First-principles data

crystal; space group; method; remark; ΔH_mix relative to InGaSSe (Pmn21) and InGaSTe (Pmn21) [meV atom⁻¹]
Ga2In2S2TeSe; Pm; N12-SX; doubtful: it includes the strain energy of another functional's geometry; 6.857